Simulation summary

dissociation of adsorbed HCOOH into adsorbed COOH and H on C₆H₆-precovered Mo(321) (1.2 C₆H₆ per nm²), supercell area of 1.67 nm² | rev-vdW-DF2 (remark: this method missed its lab check on clean surfaces' barriers; any barrier to entering the layer is left out) | transition-state energy referenced to the vapour-phase reactant: -1.52 eV
dissociation of adsorbed HCHO into adsorbed CH₂ and O on CH₂CHCH₂-precovered Ru(0001) (2.9 CH₂CHCH₂ per nm²), supercell area of 1.02 nm² | r2SCAN+rVV10//rev-vdW-DF2 (remark: the same calculation in rev-vdW-DF2 missed its lab check on clean surfaces' barriers; any barrier to entering the layer is left out) | transition-state energy referenced to the vapour-phase reactant: -0.70 eV